Calculated properties

Q: What does r2SCAN shifted to the HSE06 gap give for KY2NbO6 [C2/m]?
A: The long-wavelength refractive index is 1.95, the electronic dielectric constant is 3.79, the real refractive index (589 nm) is 1.98, the optical anisotropy Δn in the long-wavelength limit is 0.018, the birefringence Δn at 589 nm is 0.021 and the Abbe number is 40.

Q: What does r2SCAN+rVV10 shifted to the HSE06 gap give for Fr2Se2O5 [No. 8]?
A: The long-wavelength refractive index is 1.78, the electronic dielectric constant is 3.17, the real refractive index (589 nm) is 1.81, the optical anisotropy Δn in the long-wavelength limit is 0.130, the birefringence Δn at 589 nm is 0.139 and the Abbe number is 36.